Simulation summary

According to HSE, Ta on Ga's site in beta-Ga2O3 (C2/m) (charge +1, spin 1/2, on the Ga site with 6 O at a mean 2.00 Å, about Cs symmetry, nucleus: Ga with 4 O at 1.82 to 1.90 Å, 3.38 Å from the atom with the most spin) (remark: sensitive to the k-mesh) has a ⁶⁹Ga quadrupole coupling constant of 21.8 MHz, an EFG asymmetry (V_xx − V_yy)/V_zz of 0.09, a spin-up minus spin-down electron count in the atom's Voronoi cell of 0.001 electrons and a N_s↑ − N_s↓ in the atom's PAW sphere of 0.001 electrons.